Simulation summary

According to HSE12, the (0001) Sn2V surface (space group P6222) (thickness t = 9.7 Å) (remark: doubtful: it includes the strain energy of another functional's geometry) has a surface energy of 0.36 J/m2. According to DFT-PBEsol, a substitutional Bi impurity at the Mo site in Chevrel-phase Mo3Te4 (sublattice concentration 1/12) has a computed gap between filled and empty levels of 0.000 eV. At the DFT (r2SCAN) level, a neutral Ca vacancy (5-fold site) in BaCa3Pd (space group I4mm) (25-atom cell) shows a mean outward shift of the defect site's first shell of neighbours of -0.207 Å and a largest shift of a host atom of 0.567 Å. According to PBEsol+U, the (001) FeGe2NaO6 surface (space group C2/c) (thickness t = 10.5 Å) (remark: not the ground state) has a magnetic moment of 0.50 μB/atom. According to SOGGA, the (100) Pd3Sn surface (space group I4/mmm) (thickness t = 6.1 Å) (remark: doubtful: it includes the strain energy of another functional's geometry) has a surface energy of 1.67 J/m2. At the SevenNet-0 (machine-learned potential) level, a neutral Rh vacancy in Al3Co2Rh (space group P4/mmm) (24-atom cell, chemical potentials of the pure elements) shows a formation energy of 2.06 eV. According to hybrid DFT (HSE06), ClI2Li3 (space group Imm2) has a computed band gap of 5.16 eV. According to DFT (LDA), CuPt2Zn (space group P4/mmm) has a density of states within about 0.4 eV of the Fermi level of 0.565 states/eV per atom. At the DFT (r2SCAN) level, neutral F at an interstitial site in HfO6Sr2Ti (space group C2/m) (cell size N_atoms = 30) shows a net spin moment of the cell of 1 μB and a largest spin moment on one atom of 0.451 μB. According to r2SCAN+rVV10, La4AgAl (space group P4/mmm) has a computed band gap of 0.00 eV. According to PBEsol+DMFT, the (010) GeNiPt5Si2 surface (space group Amm2) (thickness t = 5.8 Å) has a largest lasting moment of a d shell in the paramagnet of 0.106 μB, a largest instantaneous moment of a d shell of 0.997 μB and a mass enhancement of the quasiparticles of 1.138. According to r2SCAN-L, a neutral Pt vacancy (site 3 of 3) in Pt5S4Se6 (space group P-3m1) (60-atom cell, chemical potentials of the pure elements) (remark: doubtful: it includes the strain energy of another functional's geometry) has a formation energy of 3.96 eV. At the r2SCAN+rVV10 level, a neutral Mn-on-Au antisite (site 2 of 3) in Au5Cu2Mn (space group Pbam) (cell size N_atoms = 32) shows a density of states within about 0.4 eV of the Fermi level of 0.310 states/eV per atom, a spin polarisation near the Fermi level of -14.28 %, a net spin moment of the cell of 22.28 μB and a largest spin moment on one atom of 4.318 μB. At the DFT-PBEsol level, a substitutional Si impurity at the Ge site (site 7 of 7) in Ge7Sn (space group Imm2) (sublattice concentration 1/28) shows a density of states within about 0.4 eV of the Fermi level of 0.088 states/eV per atom. At the DFT (LDA) level, C8MoSi6W (space group Amm2) (remark: doubtful: it includes the strain energy of another functional's geometry) shows a formation energy of 0.24 eV/atom. According to PET-MAD-S 1.6 (machine-learned potential), Pd2Au8Al (space group C2/m) has a shear modulus (Hill average) of 21.41 GPa, a Young's modulus (Hill average) of 60.69 GPa, a Poisson's ratio (Hill average) of 0.418, a longitudinal speed of sound in a polycrystal of 3.055 km/s, a transverse speed of sound in a polycrystal of 1.149 km/s and an elastic Debye temperature of 151.2 K. According to DFT (r2SCAN), the (110) surface of RhNi4 (space group I4/m) (7.9 Å film) has a surface energy of 2.58 J/m2. According to DFT-PBEsol, a substitutional Sb impurity at the Pd site (site 2 of 2) in AlPd2 (space group Pnma) (sublattice concentration 1/16) has a density of states within about 0.4 eV of the Fermi level of 0.275 states/eV per atom. According to DFT-PBEsol, the (110) AlPt5 surface (space group P4/mmm) (thickness t = 9.8 Å) has a density of states within about 0.2 eV of the Fermi level of 1.074 states/eV per atom. At the GAM level, Ag2SnTe3 (space group Cmc21) (remark: doubtful: it includes the strain energy of another functional's geometry) shows a formation energy of -0.10 eV/atom. At the DFT-PBEsol level, LiNaO2 (space group Cmmm) (remark: doubtful: the cell and its end members may not have kept one structure) shows an energy of mixing from LiO and NaO in the P42/mnm structure of 19.83 meV/atom. At the EV93 level, Co substituting for Os in alpha-OsP4 (space group P21/c) (1 in 6) (remark: doubtful) shows a net spin moment of the cell of 0.495 μB and a largest spin moment on one atom of 0.310 μB. At the optB88-vdW level, a substitutional Ag impurity at the Pd site (11-fold site) in hexagonal GePd2 (space group P-62m) (with 5.56% silver) shows a density of states within about 0.4 eV of the Fermi level of 0.205 states/eV per atom. At the AM05+SOC level, a substitutional Pd impurity at the Zn site in pyrite-type O2Zn (sublattice concentration 1/16) shows a net spin moment of the cell of 1.99 μB, a largest spin moment on one atom of 1.141 μB and a largest orbital moment on one atom, in size of 0.156 μB. According to DFT (r2SCAN), a (110) film of CsSnS3 (about 7 Å thick, with O for the outermost S) has an electron affinity of 2.44 eV. At the DFT (LDA) level, the (001) GeO4Si surface (space group P-421m) (thickness t = 16.7 Å) shows an ionization potential of 6.60 eV. At the DFT-PBEsol level, L12 GeNi3 (space group Pm-3m) shows a volume of 11.0 Å³/atom. According to HSE06+D3, a freestanding sheet of InS6Sb3 (space group Cmc21) (1-layer) has an electron affinity of 4.11 eV. At the PET-OMAD-S (machine-learned potential) level, a substitutional vanadium impurity at the Ir site in CaIrO3 (space group P6322) (sublattice concentration 1/6) shows a substitution energy of -5.61 eV. At the DFT (r2SCAN) level, a neutral Mg vacancy (site 1 of 3) in CaMg5Se6 (space group C2/m) (36-atom cell, chemical potentials of the pure elements) shows a formation energy of 5.01 eV. According to r2SCAN+rVV10, the (10-10) surface of LaPdPb (space group P-62m) (20.1 Å film) has a work function of 2.97 eV. According to DFT (r2SCAN), a substitutional Cu impurity at the Cd site (site 2 of 2) in AsCd2HgI3 (space group Pm) (sublattice concentration 1/8) has a lattice constant a of 7.433 Å, a lattice constant b of 4.449 Å, a lattice constant c of 7.994 Å, a mean distance from the doped site to its 4 nearest neighbours of 2.571 Å and a change in volume per atom of -3.093 %.